Calculated properties

We ran revTPSS on H in an interstitial position in Ni2GaSi3 (Pn-3m, #224) and found that its change of the cell's net moment with one H atom added is 0.00 μB.

When interstitial H in Ti2CoNiSb2 (P-4m2) is calculated with r2SCAN, the change of the cell's net moment with one H atom added is 0.00 μB.

When H in an interstitial position in V2Mn (P-3m1, #164) is calculated with r2SCAN, the change of the cell's net moment with one H atom added is 0.16 μB.

We ran r2SCAN on H in an interstitial position in Ti2Ge3As (Cmcm, #63) and found that its change of the cell's net moment with one H atom added is 0.00 μB.